Simulation summary

| Compound | Space group | Case | Theory | Result |
|---|---|---|---|---|
| Mn3Sn2S2 | R-3m | neutral Mn vacancy, 28-atom cell | PBEsol+DMFT | largest persistent d-electron local moment in the paramagnet 2.804 μ_B; max. d-shell μ<sub>inst</sub> 3.156 μ_B |
| half-Heusler RhHfAs | F-43m, no. 216 | neutral interstitial Rh, 24-site supercell | PBEsol+DMFT | largest persistent d-electron local moment in the paramagnet 0.327 μ_B; max. d-shell μ<sub>inst</sub> 1.121 μ_B |
| NiCoScGe<sub>2</sub> | I-4m2, no. 119 | neutral Sc antisite on the Ge site, 25-site supercell | PBEsol+DMFT | largest persistent d-electron local moment in the paramagnet 0.415 μ_B; max. d-shell μ<sub>inst</sub> 1.426 μ_B |
| Pt<sub>3</sub>Rh | Fmmm, no. 69 | - | PBEsol+DMFT | largest persistent d-electron local moment in the paramagnet 0.262 μ_B; max. d-shell μ<sub>inst</sub> 1.303 μ_B; ratio of the quasiparticle effective mass to the band mass 1.107 |
| AgCrTiS4 | P2 | neutral S vacancy (next to 2 Ag, 1 Cr and 2 Ti), 28-atom cell | PBEsol+DMFT | largest persistent d-electron local moment in the paramagnet 3.347 μ_B; max. d-shell μ<sub>inst</sub> 3.554 μ_B |
| V<sub>2</sub>Mo<sub>2</sub>STe<sub>7</sub> | P3m1, no. 156 | Cr-on-vanadium substitution (6-fold site), on 1 of 6 sublattice sites | PBEsol+DMFT | largest persistent d-electron local moment in the paramagnet 2.353 μ_B; max. d-shell μ<sub>inst</sub> 2.919 μ_B |
| Ba2Pt4NiGe3 | P-4m2 | - | PBEsol+DMFT | largest persistent d-electron local moment in the paramagnet 0.448 μ_B; max. d-shell μ<sub>inst</sub> 1.020 μ_B |
| AlIrNbLi | F-43m, no. 216 | neutral vacancy on the Li sublattice, 32-site supercell | PBEsol+DMFT | largest persistent d-electron local moment in the paramagnet 0.049 μ_B; max. d-shell μ<sub>inst</sub> 1.725 μ_B |
| Al<sub>2</sub>Ni<sub>2</sub>Co<sub>3</sub>Ti<sub>3</sub> | C2/m, no. 12 | - | PBEsol+DMFT | largest persistent d-electron local moment in the paramagnet 0.289 μ_B; max. d-shell μ<sub>inst</sub> 1.606 μ_B; ratio of the quasiparticle effective mass to the band mass 1.370 |
| FeCo2Pd3 | Cm | - | PBEsol+DMFT | largest persistent d-electron local moment in the paramagnet 2.545 μ_B; max. d-shell μ<sub>inst</sub> 2.793 μ_B |
| Au<sub>14</sub>MnGe | Amm2, no. 38 | neutral vacancy on the Au sublattice (site 4 of 7), 32-site supercell | PBEsol+DMFT | largest persistent d-electron local moment in the paramagnet 3.869 μ_B; max. d-shell μ<sub>inst</sub> 3.959 μ_B |
| pentavanadium octasulfide | C2/m, no. 12 | Lu-on-vanadium substitution (site 3 of 3), on 1 of 10 sublattice sites | PBEsol+DMFT | largest persistent d-electron local moment in the paramagnet 2.177 μ_B; max. d-shell μ<sub>inst</sub> 2.546 μ_B |
| Au<sub>3</sub>CuNi<sub>5</sub> | Imm2, no. 44 | - | PBEsol+DMFT | largest persistent d-electron local moment in the paramagnet 0.379 μ_B; max. d-shell μ<sub>inst</sub> 1.021 μ_B; ratio of the quasiparticle effective mass to the band mass 2.526 |
| Fe<sub>4</sub>NbTi | F-43m, no. 216 | neutral Fe antisite on the Ti site, 24-site supercell | PBEsol+DMFT | largest persistent d-electron local moment in the paramagnet 2.221 μ_B; max. d-shell μ<sub>inst</sub> 2.592 μ_B |
| Ba3MnSb2O6 | P-3 | K substituting for Ba (9-fold site), 1 in 9 | PBEsol+DMFT | largest persistent d-electron local moment in the paramagnet 4.772 μ_B; max. d-shell μ<sub>inst</sub> 4.797 μ_B |
| ZrVCN | R-3m, no. 166 | neutral Zr antisite on the vanadium site, 32-site supercell | PBEsol+DMFT | largest persistent d-electron local moment in the paramagnet 0.274 μ_B; max. d-shell μ<sub>inst</sub> 1.775 μ_B |